First-principles data

- monoclinic Ti3Zn2Ga in C2/m, Cd-on-Ga substitution (Cd_Ga), 1 of 6 replaced: DFT-HSE06 electronic DOS in a window of about ±0.4 eV centered on the Fermi energy 0.661 states/eV per atom
- cubic SrLaCoH6 in F-43m, neutral Co-site vacancy (V_Co), supercell size: 36 atoms: r2SCAN-L (remark: doubtful) M_tot per cell 4.973 μ_B
- ZnO, Mo-on-Zn substitution (Mo_Zn), 1 of 18 replaced: r2SCAN+rVV10 (remark: doubtful: the result may have an error that comes from the set-up or the analysis) maximum local spin moment 1.210 μ_B
- Ba3SrNb2O9 in P-3m1, Cl substituting for O (6-fold site), 1 in 18: DFT (LDA) (remark: doubtful) M_tot per cell 0.037 μ_B, maximum local spin moment 0.011 μ_B
- hexagonal Pd2Bi in P-62m: PET-MAD-S 1.6 (machine-learned potential) formation energy from the elements -0.2 eV atom⁻¹
- tetragonal FePt4Zn in P4/mmm: MACE-MPA-0 (machine-learned potential) mean atomic volume 15 Å3/atom
- tetragonal BaCaPb in P4/nmm: GW (G0W0 from r2SCAN) calculated direct band gap 0.821 eV
- orthorhombic ZrPdSn in Pnma, (001) face, t_film = 11.8 Å: HSE12s (remark: doubtful: it includes the strain energy of another functional's geometry) surface energy σ 1.6 J/m²
- tetragonal CaCu4Si3 in P4/mmm, Bi-on-Si substitution (Bi_Si) (5-fold site), 1 of 12 replaced: vdW-DF2 electronic DOS in a window of about ±0.4 eV centered on the Fermi energy 0.341 states/eV per atom
- trigonal Al3BN2P2 in P3m1, (11-20) face, t_film = 6.6 Å: HSE12s calculated direct band gap 2.448 eV
- tetragonal Pt3Zn2 in P4/mmm, (110) face, t_film = 7.9 Å: BEEF-vdW electronic DOS in a window of about ±0.2 eV centered on the Fermi energy 0.535 states/eV per atom
- PtTe2 in P-3m1, Cd substituting for Pt, 1 in 9: DFT-HSE06 electronic DOS in a window of about ±0.4 eV centered on the Fermi energy 0.313 states/eV per atom
- rhombohedral NaLiSn2Br6 in R3, Bi-on-Sn substitution (Bi_Sn) (site 1 of 2), 1 of 6 replaced: r2SCAN+rVV10 M_tot per cell 1 μ_B, maximum local spin moment 0.415 μ_B
- rhombohedral SrCaY4S8 in R3m, neutral S-site vacancy (V_S) (next to 1 Sr and 3 Y), supercell size: 28 atoms: DFT-HSE06 average outward relaxation of the first-neighbor shell around the defect -0.069 Å, largest atomic shift in the host crystal 0.171 Å
- Mo3VS6Se2 in P3m1, neutral V-on-S antisite (site 6 of 6), 36-atom cell: HSE06+D3(BJ) electronic DOS in a window of about ±0.4 eV centered on the Fermi energy 0.183 states/eV per atom, spin polarization near the Fermi level 47.77 %, M_tot per cell 7.96 μ_B, maximum local spin moment 2.730 μ_B
- chalcopyrite-type CuPN2, Te-on-P substitution (Te_P), 1 of 8 replaced: LC-ωPBE (remark: doubtful) calculated largest spacing between adjacent energy levels near the Fermi level 6.033 eV
- α-TiCr2, Ga-on-Ti substitution (Ga_Ti), 1 of 8 replaced: r2SCAN-L electronic DOS in a window of about ±0.4 eV centered on the Fermi energy 0.786 states/eV per atom
- triclinic Y6Ge2As3Se in P-1, neutral As antisite on the Ge site (As_Ge), supercell size: 36 atoms: DFT (LDA) electronic DOS in a window of about ±0.4 eV centered on the Fermi energy 0.327 states/eV per atom
- Ir4Ni5 in I4/mmm, neutral Ni vacancy (next to 6 Ir and 6 Ni), 27-atom cell, Ni-rich: DFT-HSE06 (remark: doubtful: it includes the strain energy of another functional's geometry) E_form 1.4 eV
- monoclinic BiCuO2 in C2/m: DFT-HSE06 mean atomic volume 17 Å3/atom
- hexagonal TiSiO4 in P63mc: DFT-PBEsol calculated largest spacing between adjacent energy levels near the Fermi level 4.088 eV, calculated energy gap between occupied and unoccupied states 4.088 eV
- TiIrPt2 in P4/mmm: r2SCAN+SOC electronic DOS in a window of about ±0.4 eV centered on the Fermi energy 0.497 states/eV per atom
- orthorhombic WMoGe2Si2 in Amm2, (010) face, t_film = 4.6 Å: N12 calculated VBM–CBM gap 0.0 eV
- Hf4ZrS4Se6, Sb-on-Se substitution (Sb_Se) (site 4 of 6) in a sheet, 16.7% Sb-doped: DFT-HSE06 (remark: doubtful) M_tot per cell 0.000 μ_B, maximum local spin moment 0.000 μ_B
- hexagonal Ga3Bi in P63/mmc: DFT-PBEsol (remark: doubtful) electronic DOS in a window of about ±0.2 eV centered on the Fermi energy 0.362 states/eV per atom
- LaIrRhSnP in P4/nmm, (100) surface, 6.2 Å film: DFT-HSE06 (remark: doubtful: it includes the strain energy of another functional's geometry) surface energy σ 1.2 J/m²
- cubic Po2S3O in Pn-3m: DFT-PBEsol formation energy from the elements 0.1 eV atom⁻¹
- rhombohedral Sc3RhPt3 in R-3, Pd-on-Rh substitution (Pd_Rh) (14-fold site), 1 of 4 replaced: PET-OMat-S (machine-learned potential) ΔE_sub -0.3 eV
- BaNiSb in P213: DFT-PBEsol (remark: without LO-TO splitting) highest-frequency Γ mode without LO–TO splitting 242 cm^-1
- VMoAs4 in Cm, (010) surface, 4.9 Å film: DFT-r2SCAN mean distance to the closest neighbouring atom 2.494 Å, geometric slab thickness excluding atomic radii 3.785 Å, smallest interatomic separation 2.423 Å
- RbNa2TaSe4 in I-42m, (100) surface, 11.3 Å film: r2SCAN+D3(BJ) ionisation energy 6.0 eV
- hexagonal Ti4C2AsP in P-6m2: DFT-HSE06 electronic DOS in a window of about ±0.2 eV centered on the Fermi energy 0.494 states/eV per atom